First-principles data

formula & system & functional & Mo-N Wiberg bond order (bond to the leaving group) & intrinsic atomic orbital charge on the central Mo [e] & intrinsic atomic orbital charge on the leaving N [e] \\
\hline
the second intermediate in the aqueous cleavage of the Mo-N bond of MoO2(OH)-NHMoO2OH (a cluster model of the oxidised surface of a nitride of Mo) by HO2⁻ (keeping its O-O bond) & 3 further explicit waters, etchant at 1 mol/L, a path on which the metal first binds the new group; at this point: with the bond whole and a new group other than water on the metal & ωB97M-V/SMD//B3LYP-D4 & 0.53 & 1.84 & -0.93 \\